Simulation summary

| Crystal | Functional | Remark | Result |
|---|---|---|---|
| P63/mmc MoS2(0001) on Fm-3m RbI(100) | r2SCAN+rVV10 | - | W_sep 0.228 J/m²; minimum interfacial distance 3.58 angstrom; dipole potential step across the interface 0.168 eV |
| MgCN2(01-12) on hexagonal GaN(10-10) | r2SCAN+rVV10 | - | W_sep 1.58 J/m²; minimum interfacial distance 2.09 angstrom; dipole potential step across the interface -0.983 eV |
| Fm-3m KF(100) on P21/m Zn3Mo2O9(001) | r2SCAN+rVV10 | - | W_sep 0.895 J/m²; minimum interfacial distance 2.02 angstrom; dipole potential step across the interface -1.99 eV |
| SrO(100) on LiCl(100) | r2SCAN+rVV10 | - | W_sep 0.719 J/m²; minimum interfacial distance 2.35 angstrom; dipole potential step across the interface -2.68 eV |
| Li2S(110) on rhombohedral BaTiO3(11-20), fit 2 | r2SCAN+rVV10 | - | W_sep 1.06 J/m²; minimum interfacial distance 1.82 angstrom; dipole potential step across the interface 0.243 eV |
| R-3m RbLuO2(0001) on R-3m RbYS2(0001), fit 2 | r2SCAN+rVV10 | - | W_sep 1.07 J/m²; minimum interfacial distance 2.67 angstrom; dipole potential step across the interface -0.109 eV |
| Fe(111) on Sr2NI(0001) | r2SCAN+rVV10 | this method failed a lab check: work of separation | W_sep 0.578 J/m² |
| Fm-3m CaF2(110) on P-43m Cu3TaS4(110) | r2SCAN+rVV10 | - | W_sep 0.575 J/m²; minimum interfacial distance 1.96 angstrom; dipole potential step across the interface -1.07 eV |
| Rb2Te(111) on Th3N4(0001) | r2SCAN+rVV10 | - | W_sep 0.279 J/m²; minimum interfacial distance 2.90 angstrom; dipole potential step across the interface -1.67 eV |
| ZrB2(10-11) on GaP(110) | r2SCAN+rVV10 | this method failed a lab check: work of separation | W_sep 1.90 J/m² |
| Au(100) on SnF4(001) | r2SCAN+rVV10 | this method failed a lab check: work of separation | W_sep 0.388 J/m² |
| AlF3(01-12) on Si2N2O(110) | r2SCAN+rVV10 | - | W_sep 1.44 J/m²; minimum interfacial distance 1.74 angstrom; dipole potential step across the interface 1.75 eV |
| Fm-3m NbC(100) on I4/mmm Pa(101) | r2SCAN+rVV10 | - | W_sep 3.26 J/m²; minimum interfacial distance 2.44 angstrom; Φ(NbC) − Φ(Pa) 0.174 eV |
| interface between Ir(111) and CaSnO3(001) | r2SCAN+rVV10 | this method failed a lab check: a work of adhesion's change between two substrates | W_sep 1.83 J/m²; work of adhesion (capped at twice the metal surface energy) 1.83 J/m²; equilibrium wetting angle θ_eq 112 degrees |
| MoP(10-11) on MgCl2(0001) | r2SCAN+rVV10 | this method failed a lab check: work of separation | W_sep 0.337 J/m² |
| TiN(100) on NaN3(11-20) | r2SCAN+rVV10 | this method failed a lab check: work of separation | W_sep 0.568 J/m² |
| P-6m2 TaN(10-10) on Fm-3m MgO(100), fit 2 | r2SCAN+rVV10 | this method failed a lab check: work of separation | W_sep 0.484 J/m² |
| Ta(110) on ZrO2(100) (polar orthorhombic hafnia structure) | r2SCAN+rVV10 | this method failed a lab check: a work of adhesion's change between two substrates | W_sep 2.67 J/m²; work of adhesion (capped at twice the metal surface energy) 2.67 J/m²; equilibrium wetting angle θ_eq 93.8 degrees |
| In(101) on SrTiO3(100) | r2SCAN+rVV10 | this method failed a lab check: work of separation | W_sep 0.682 J/m² |
| P63/mmc MoS2(0001) on R3m InSe(0001) | r2SCAN+rVV10 | - | W_sep 0.265 J/m²; minimum interfacial distance 3.40 angstrom; dipole potential step across the interface -0.00471 eV |
| CaTe(100) on Ca4Sb2O(001) | r2SCAN+rVV10 | - | W_sep 1.03 J/m²; minimum interfacial distance 3.05 angstrom; dipole potential step across the interface 0.280 eV |
| Pnma Ca2Ge(100) on Imm2 SrSi6N8(100), fit 2 | r2SCAN+rVV10 | - | W_sep 1.98 J/m²; minimum interfacial distance 2.03 angstrom; dipole potential step across the interface -2.09 eV |
| tetragonal ZrO2(100) on SnO(001) | r2SCAN+rVV10 | - | W_sep 0.433 J/m²; minimum interfacial distance 3.24 angstrom; dipole potential step across the interface 0.0669 eV |
| Co2Si(001) on Cu3AsS4(010) | r2SCAN+rVV10 | this method failed a lab check: work of separation | W_sep 2.30 J/m² |